Computed values

With PBE, we obtain for O8P2Zn3 (C2/c) (+0.8% [010] uniaxial strain) (remark: doubtful) a mh* (harmonic average over directions) of 3.384 mₑ.

Calculations on the lanthanum scandium niobium oxide LaScNb2O8 (I-4) (+1.5% [001] uniaxial strain) with mBJ (remark: doubtful) yield a mh* (harmonic average over directions) of 2.019 mₑ.

With LDA, we obtain for the lithium bismuth zirconium selenide LiBiZr2Se6 (Pmm2) (1.5 GPa) (remark: doubtful: the gap is so narrow that the bands may be inverted) a mh* (harmonic average over directions) of 0.589 mₑ.

Calculations on the scandium indium aluminum oxide ScIn2AlO6 (Cm) with PBE yield a mh* (harmonic average over directions) of 3.316 mₑ.

With PBE+D3(BJ), we obtain for Se3Te2Zn5 (Imm2) a mh* (harmonic average over directions) of 0.393 mₑ.

With mBJ, we obtain for Ge3N8Si2Sn (Pm) (+0.8% [100] uniaxial strain) (remark: doubtful) a mh* (harmonic average over directions) of 2.056 mₑ.

With PBE, we obtain for Li3PS3Se (Amm2) (remark: doubtful) a mh* (harmonic average over directions) of 1.274 mₑ.

With r2SCAN, we obtain for AlSb (F-43m) (-0.5% uniaxial strain along [111]) a mh* (harmonic average over directions) of 0.204 mₑ. When unstrained AlSb (F-43m) is measured, the hole mass is 0.4 m_e.